rhombohedral CdAl4Sb4O in R3m | hybrid DFT (HSE06) | theoretical density: 4.482 g/cm^3 | average nearest-neighbor distance: 2.454 Å | lattice parameter a: 4.290 Å | cell parameter along the c axis: 50.45 Å | average distance from the O site to its first coordination shell: 1.745 Å
trigonal SnGe2C in P3m1 | r2SCAN+rVV10 | formation enthalpy: 1.1 eV per atom
monoclinic ordered PdGe0.5Si0.5 in P2_1 | vdW-DF3-opt1 (remark: doubtful: it relaxed to a cell whose proportions differ from the given one's by over 8%) | electronic density of states near the Fermi level (within about 0.2 eV): 0.308 states/eV per atom
stannic sulfide, sheet | DFT (r2SCAN) | lattice parameter a: 3.670 Å | average nearest-neighbor distance: 2.574 Å | z_max − z_min of the atomic positions: 2.925 Å | d_min(Sn–first shell): 2.574 Å | maximum first-shell bond length around tin: 2.574 Å
tetragonal FeCu4S5 in I-4 | hybrid DFT (HSE06) | electronic density of states near the Fermi level (within about 0.2 eV): 0.271 states/eV per atom | spin polarisation near the Fermi level: 96.65 % | maximum site-projected spin moment: 3.659 μ_B
triclinic FeRh2Te4 in P-1 | PET-OMat-S (machine-learned potential) | Hill-averaged shear modulus G_H: 30.05 GPa | VRH Young's modulus: 76.86 GPa | frequency of the highest optical mode at Γ in the computed cell: 190.2 cm^-1 | Poisson's ratio (Voigt–Reuss–Hill average): 0.279 | longitudinal acoustic velocity (polycrystalline average): 3.473 km s⁻¹ | transverse wave speed c_T in a polycrystalline solid: 1.924 km s⁻¹
orthorhombic manganese tetraboride in Immm, (001) plane strained biaxially by +1.5% | DFT (PBEsol) | electronic density of states near the Fermi level (within about 0.2 eV): 0.156 states/eV per atom | spin polarisation near the Fermi level: -16.17 % | maximum site-projected spin moment: 0.566 μ_B | strain energy E_s: 5.789 meV atom⁻¹ | mean in-plane normal stress in the tension-positive convention: 9.490 GPa
Ru3Rh in Pmm2, on the lattice of Ru3Co | DFT (PBEsol) | calculated VBM–CBM gap: 0.0 eV
trigonal Li3YAs2 in P-3m1 | HSE12 | volume per atom: 17 Å3/atom
CoZnAl2 in Cmcm | HSE03 | electronic density of states near the Fermi level (within about 0.2 eV): 0.157 states/eV per atom | spin polarisation near the Fermi level: 23.56 % | maximum site-projected spin moment: 1.186 μ_B
γ-trititanium pentaoxide | PBEsol+DMFT | long-time d-shell moment in the paramagnet (maximum over sites): 0.411 μ_B | largest equal-time local magnetic moment of any d shell: 1.327 μ_B | ratio of the quasiparticle effective mass to the band mass: 1.550
cubic Pt7Al in Fm-3m | hybrid DFT (HSE06) | volume per atom: 15 Å3/atom